Calculated properties

crystal	space group	theory	remark	energy of mixing from BaRhCoSn2 and SrRhCoSn2 in the P4/nmm structure [meV/atom]
BaCo₄Rh₄Sn₈Sr₃	I4mm, No. 107	HISS	doubtful: it includes the strain energy of another functional's geometry	1.793